DFT results

## lutetium zirconium fluoride (Lu2ZrF10) in Pmma, no. 51
DFT-r2SCAN results
ΔH_f: -4.20 eV/atom

## Ag2SnBr6 in P-31m
r²SCAN+rVV10 results
ΔH_f: -0.57 eV/atom

## calcium beryllium phosphide (CaBe2P2) in P-3m1, no. 164
DFT-r2SCAN results
ΔH_f: -0.86 eV/atom

## beryllium tin sulfide (Be2SnS4) in I-4, no. 82
DFT-r2SCAN results
ΔH_f: -0.84 eV/atom